Simulation summary

Within HSE, trigonal Al$_{2}$Ge$_{2}$Sr (P-3m1) (r2SCAN-optimized geometry) (remark: its Fermi surface is small, so slight doping could change this greatly; it has a gap, or nearly one, in some functional, so may be no metal; it may really have a gap in this method) is found to have a v$_{F}$ (Fermi-surface average) of 3.12 ×10⁵ m/s.